Computed values

Within r²SCAN, AlBN2 in P3m1 (+3% biaxial strain in the (0001) plane, other dimensions held) is found to have a directionally averaged hole effective mass (harmonic mean) of 0.774 m0, a strain energy per atom of 27.70 meV atom⁻¹ and a mean in-plane stress σ_∥ (positive = tensile) of 16.98 GPa.
BaGeO2S in P4/mmm was studied in PBE+D3, where its atomic volume equals 16.5 Å³/atom.